Simulation summary

1. orthorhombic Ba₂BiAs (#63): r2SCAN+rVV10 states at Fermi level with spin-orbit coupling 0.08 per eV per atom
2. orthorhombic Sr₂CdP₂ (#36): r2SCAN+rVV10 volume 26.7 Å³/atom
3. NiRhPdGa (F-43m): r²SCAN interband ε2 (3 eV) 12, interband ε2 (5 eV) 5.6
4. tetragonal Nb₂WFe₅B₂ (#127): r²SCAN electrons per atom (filled shells, Nb 4d) 4.2, band centre from the Fermi level (filled shells, Nb 4d) -2.97 eV, electrons per atom (filled shells, W 5d) 4.9, band centre from the Fermi level (filled shells, W 5d) -3.30 eV, electrons per atom (filled shells, Fe 3d) 6.8, band centre from the Fermi level (filled shells, Fe 3d) -2.39 eV
5. orthorhombic LaMg₂Pt (#63): r²SCAN bulk modulus 64 GPa
6. trigonal PbBiPuO₆ (#163): r2SCAN+U electrons per atom (filled shells, Pb 6s) 1.8, band centre from the valence band top (filled shells, Pb 6s) -5.35 eV, electrons per atom (filled shells, Pb 6p) 0.8, band centre from the valence band top (filled shells, Pb 6p) -3.09 eV, electrons per atom (filled shells, Bi 6s) 1.8, band centre from the valence band top (filled shells, Bi 6s) -7.57 eV
7. alpha-SrCN2 (Pnma): GW (G₀W₀@r2SCAN) theoretical band gap 5.96 eV
8. trigonal K₃NaMg₂Cl₈ (#164): r2SCAN+rVV10 hole mass (in the ab plane) 2.6 m_e, hole mass (along c) 45 m_e